Simulation summary

Compound & Space group & System & Method & Remark & Result & expt. \\
\hline
Ga3PAs2 & P3m1 & - & DD-RSH-CAM & - & calculated largest energy gap near the Fermi level 1.644 eV; calculated energy gap between occupied and unoccupied states 1.644 eV & - \\
chalcopyrite silver aluminium telluride & - & scandium replacing silver (Sc_{Ag}), 1 in 10 & RS-DDH & doubtful: a hybrid seldom loses a moment, so this one has probably kept a false state from its start & calculated largest energy gap near the Fermi level 1.150 eV; total magnetization of the cell 0.000 μ_B; largest atomic spin magnetic moment 0.673 μ_B & undoped AgAlTe2 (chalcopyrite, I-42d): band gap 2.2 eV \\